Calculated properties

r²SCAN+rVV10 predicts that the etch step (*O)3SiF + HF(g) → (*O)2SiF2 + *OH (HF breaking the Si-O back bond) on a-SiO₂ slab carrying 1.4 free OH per nm² of surface (at the Si atom initially bonded to one F (1.58 Å) and three O (1.63, 1.63, 1.65 Å), 1.65 Å bond cleaved, 1.45 nm² surface cell) (remark: one patch of a glass that a learned potential made; one site of one small amorphous model; the surface is metastable, as it has a lower form) has a highest occupied level of the slab (before the step, relative to vacuum) of -8.04 eV and a lowest unoccupied level of the slab (before the step, relative to vacuum) of -2.21 eV.
r²SCAN+rVV10 gives the etch step (*Si)(*SiH)2SiCl + HCl(g) → (*Si)(*SiH)SiCl2 + *SiH2 (HCl breaking the Si-Si chain bond) on H-covered Si(110) with one adatom bound to each topmost Si (A_cell = 1.25 nm²) (remark: its k-points omit Γ, so the gap may be too wide) a highest occupied level of the slab (before the step, relative to vacuum) of -5.47 eV and a lowest unoccupied level of the slab (before the step, relative to vacuum) of -3.39 eV.